| Compound | System | Method | Remark | Result |
|---|---|---|---|---|
| gaseous Rh(EtCp)(CO) | name: carbonyl(ethylcyclopentadienyl)rhodium | ωB97M-V//ωB97X-D3(BJ) | a ground state's spin is unsure | singlet–triplet splitting ΔEST (triplet minus singlet, no ZPE) 0.13 eV |
| gaseous Mo(CO)(NO)⁻ | singlet, anion of: carbonyl(nitrosyl)molybdenum | ωB97M-V//ωB97X-D3(BJ) | the triplet is spin-contaminated, so the true gap may differ much; spin-contaminated | singlet–triplet splitting ΔEST (triplet minus singlet, no ZPE) 0.15 eV |
| gaseous IrOBr | name: bromooxoiridium | ωB97M-V//ωB97X-D3(BJ) | - | singlet–triplet splitting ΔEST (triplet minus singlet, no ZPE) 0.19 eV |
| gaseous Ta(NtBu)(NMe2) | name: (tert-butylimido)(dimethylamido)tantalum | PBE0-D3(BJ)//ωB97X-D3(BJ) | - | singlet–triplet splitting ΔEST (triplet minus singlet, no ZPE) 0.37 eV |
| gaseous Ta(NtBu)H | name: (tert-butylimido)hydridotantalum | r²SCAN-D4//ωB97X-D3(BJ) | a ground state's spin is unsure; lacks the spin-orbit correction | singlet–triplet splitting ΔEST (triplet minus singlet, no ZPE) -0.01 eV |
| gaseous Nb(OEt)3 | name: triethoxoniobium | ωB97M-V//ωB97X-D3(BJ) | - | singlet–triplet splitting ΔEST (triplet minus singlet, no ZPE) 0.36 eV |
| gaseous LaBr | name: lanthanum monobromide | r²SCAN-D4//ωB97X-D3(BJ) | a ground state's spin is unsure | singlet–triplet splitting ΔEST (triplet minus singlet, no ZPE) -0.03 eV |
| gaseous Ir(dmae)2⁺ | singlet, cation of: bis(2-dimethylaminoethoxo)iridium | ωB97M-V//ωB97X-D3(BJ) | - | singlet–triplet splitting ΔEST (triplet minus singlet, no ZPE) 0.43 eV |
| gaseous PFBr⁻ | singlet, anion of: bromofluorophosphorus | ωB97M-V//ωB97X-D3(BJ) | - | singlet–triplet splitting ΔEST (triplet minus singlet, no ZPE) 0.38 eV |
| gaseous HfBr2 | name: hafnium dibromide | PBE0-D3(BJ)//ωB97X-D3(BJ) | - | singlet–triplet splitting ΔEST (triplet minus singlet, no ZPE) 0.26 eV |
| gaseous Rh(CO)⁻ | singlet, anion of: carbonylrhodium | ωB97M-V//ωB97X-D3(BJ) | - | singlet–triplet splitting ΔEST (triplet minus singlet, no ZPE) 0.54 eV |
| gaseous Rh(MeCp)(CO) | name: carbonyl(methylcyclopentadienyl)rhodium | B2GP-PLYP-D3(BJ)//ωB97X-D3(BJ) | a ground state's spin is unsure | singlet–triplet splitting ΔEST (triplet minus singlet, no ZPE) 0.33 eV |
| gaseous HfCpCl2⁻ | singlet, anion of: dichloro(cyclopentadienyl)hafnium | PBE0-D3(BJ)//ωB97X-D3(BJ) | a ground state's spin is unsure | singlet–triplet splitting ΔEST (triplet minus singlet, no ZPE) 0.01 eV |
| gaseous Hf(OiPr)⁺ | singlet, cation of: isopropoxohafnium | B2GP-PLYP-D3(BJ)//ωB97X-D3(BJ) | - | singlet–triplet splitting ΔEST (triplet minus singlet, no ZPE) 0.59 eV |
| gaseous In(NMe2)2⁺ | singlet, cation of: bis(dimethylamido)indium | ωB97M-V//ωB97X-D3(BJ) | a ground state's spin is unsure | singlet–triplet splitting ΔEST (triplet minus singlet, no ZPE) 0.20 eV |
| gaseous Hf(EtCp)(NMe2)2⁻ | singlet, anion of: bis(dimethylamido)(ethylcyclopentadienyl)hafnium | r²SCAN-D4//ωB97X-D3(BJ) | more diffuse functions might bind the anion more | singlet–triplet splitting ΔEST (triplet minus singlet, no ZPE) 0.28 eV |
| gaseous FeCpEt(CO) | name: carbonyl(cyclopentadienyl)(ethyl)iron | PBE0-D3(BJ)//ωB97X-D3(BJ) | a ground state's spin is unsure | singlet–triplet splitting ΔEST (triplet minus singlet, no ZPE) -0.03 eV |
| gaseous ZrO(OH)⁻ | singlet, anion of: hydroxooxozirconium | r²SCAN-D4//ωB97X-D3(BJ) | - | singlet–triplet splitting ΔEST (triplet minus singlet, no ZPE) 0.20 eV |
| gaseous MoCpCl(CO)2 | name: dicarbonylchloro(cyclopentadienyl)molybdenum | ωB97M-V//ωB97X-D3(BJ) | a ground state's spin is unsure | singlet–triplet splitting ΔEST (triplet minus singlet, no ZPE) 0.06 eV |
| gaseous Hf(SH)⁺ | singlet, cation of: (sulfanyl)hafnium | ωB97M-V//ωB97X-D3(BJ) | spin-contaminated | singlet–triplet splitting ΔEST (triplet minus singlet, no ZPE) 0.40 eV |
| gaseous InO2⁺ | singlet, cation of: indium dioxide | B2GP-PLYP-D3(BJ)//ωB97X-D3(BJ) | a ground state's spin is unsure | singlet–triplet splitting ΔEST (triplet minus singlet, no ZPE) 0.00 eV |
| gaseous TaCl3(NEtMe)⁻ | singlet, anion of: trichloro(ethylmethylamido)tantalum | ωB97M-V//ωB97X-D3(BJ) | a ground state's spin is unsure; spin-contaminated | singlet–triplet splitting ΔEST (triplet minus singlet, no ZPE) 0.02 eV |
| gaseous Hf(MeCp)Me | name: methyl(methylcyclopentadienyl)hafnium | B2GP-PLYP-D3(BJ)//ωB97X-D3(BJ) | - | singlet–triplet splitting ΔEST (triplet minus singlet, no ZPE) 0.14 eV |
| gaseous Zr(O)H⁻ | singlet, anion of: hydridooxozirconium | r²SCAN-D4//ωB97X-D3(BJ) | - | singlet–triplet splitting ΔEST (triplet minus singlet, no ZPE) 0.15 eV |
| gaseous Ru(OH)3⁻ | singlet, anion of: trihydroxoruthenium | B2GP-PLYP-D3(BJ)//ωB97X-D3(BJ) | a ground state's spin is unsure | singlet–triplet splitting ΔEST (triplet minus singlet, no ZPE) 0.18 eV; quintet-state electronic energy relative to the singlet state 0.36 eV |
| gaseous MoO(NH2)2 | name: diamidooxomolybdenum | B2GP-PLYP-D3(BJ)//ωB97X-D3(BJ) | a ground state's spin is unsure | singlet–triplet splitting ΔEST (triplet minus singlet, no ZPE) 0.09 eV |
| gaseous W(CO)(NO)⁻ | singlet, anion of: carbonyl(nitrosyl)tungsten | r²SCAN-D4//ωB97X-D3(BJ) | - | singlet–triplet splitting ΔEST (triplet minus singlet, no ZPE) 0.35 eV |
| gaseous Co(PF3)2⁻ | singlet, anion of: bis(trifluorophosphine)cobalt | PBE0-D3(BJ)//ωB97X-D3(BJ) | a ground state's spin is unsure | singlet–triplet splitting ΔEST (triplet minus singlet, no ZPE) 0.11 eV |
| gaseous MoO(NMe2)2 | name: bis(dimethylamido)oxomolybdenum | B2GP-PLYP-D3(BJ)//ωB97X-D3(BJ) | - | singlet–triplet splitting ΔEST (triplet minus singlet, no ZPE) 0.33 eV |
| gaseous P(vinyl) | name: vinylphosphorus | PBE0-D3(BJ)//ωB97X-D3(BJ) | - | singlet–triplet splitting ΔEST (triplet minus singlet, no ZPE) 0.25 eV |
| gaseous Rh(iPr-amd) | name: (N,N'-diisopropylacetamidinato)rhodium | B2GP-PLYP-D3(BJ)//ωB97X-D3(BJ) | a ground state's spin is unsure | singlet–triplet splitting ΔEST (triplet minus singlet, no ZPE) 0.06 eV |
| gaseous Y(EtCp)2⁻ | singlet, anion of: bis(ethylcyclopentadienyl)yttrium | ωB97M-V//ωB97X-D3(BJ) | spin-contaminated | singlet–triplet splitting ΔEST (triplet minus singlet, no ZPE) 0.23 eV |